Simulation summary

r2SCAN run on Mg3Co2 [P4132], (110) surface finished: electron work function = 3.49 eV
r²SCAN+rVV10 run on Th4Ge3Bi [I4/mmm], (100) surface finished: electron work function = 3.73 eV
r2SCAN run on SrSc3O5 [Cmcm], (130) surface finished: electron work function = 2.31 eV
r²SCAN+rVV10 run on hexagonal TlZr2AsSe2 [P-6m2], (0001) face finished: electron work function = 2.91 eV